Sb3GaP4 [Pm] was studied in r2SCAN meta-GGA, where its electronic density of states near the Fermi level (within about 0.2 eV) equals 0.274 states/eV per atom.
Within HSE06 hybrid DFT, trigonal CdZn2Se2Te [P3m1] is found to have a calculated density of 5.431 g cm⁻³, an average nearest-neighbor distance ⟨dNN⟩ of 2.550 Å, a lattice constant a of 4.217 Å, a c of 10.50 Å and a mean distance between the cadmium site and the 4 closest atoms of 2.720 Å.
Cd4ZnS4Se [R3m] was studied in DFT (PBEsol), where its conduction-band effective mass equals 0.11 m0.
Within HSE06 hybrid DFT, tetragonal Sr2IrH5 [I4mm] is found to have a computed lowest direct band-gap energy E_dir of 1.252 eV and a hole effective mass (harmonic mean over directions) of 0.882 m0.
tetragonal NaAg4Br5 [I4/mmm] was studied in PET-OMat-S (machine-learned potential), where its compression modulus equals 34 GPa.
rhombohedral K5AuAs2 [R-3m] was studied in MACE-MPA-0+D3(BJ) (machine-learned potential), where its compression modulus equals 23 GPa.
L10 AuCu [P4/mmm] was studied in LDA+SOC, where its electronic density of states near the Fermi level (within about 0.2 eV) equals 0.297 states/eV per atom and its average Fermi velocity equals 9.125 10⁵ m/s.
cubic Sc4P3Se [Pm-3m] was studied in DFT-LDA (remark: without LO-TO splitting), where its highest-frequency Γ mode without LO–TO splitting equals 331 cm⁻¹.
ScAuCu [Cmcm] was studied in DFT (PBEsol), where its compression modulus equals 125 GPa.
Within HSE06 hybrid DFT, rhombohedral YNaOS [R-3m] is found to have a volume of 18.0 Å³ per atom.
Within DFT-LDA, monoclinic MoSn2Se6 [C2/m] is found to have an electronic density of states near the Fermi level (within about 0.2 eV) of 0.459 states/eV per atom, a maximum site-projected spin moment of 0.000 μB and a spin polarisation near the Fermi level of 21.01 %.
Within r2SCAN meta-GGA, CoIrAg [I4mm] (on the lattice of CoNiAg) is found to have a lowest Γ-point phonon frequency excluding acoustic modes (imaginary reported as negative) of 127.5 cm⁻¹.
cubic Sr2AuAs [Fm-3m] was studied in DFT (PBEsol), where its volume equals 26.5 Å³ per atom.
cubic BaGa2 [Fd-3m] was studied in DFT (PBEsol) (remark: without LO-TO splitting), where its highest-frequency Γ mode without LO–TO splitting equals 161 cm⁻¹.
Within DFT (PBEsol), orthorhombic TiCuAl4 [Amm2] is found to have a lowest Γ-point phonon frequency excluding acoustic modes (imaginary reported as negative) of 125.1 cm⁻¹.
Within r2SCAN meta-GGA, tetragonal Cs2TeCl4Br2 [I4/mmm] is found to have a lattice constant a of 7.660 Å, a c of 10.59 Å, a calculated density of 3.714 g cm⁻³, an average nearest-neighbor distance ⟨dNN⟩ of 2.869 Å and an average Br nearest-neighbor distance of 2.719 Å.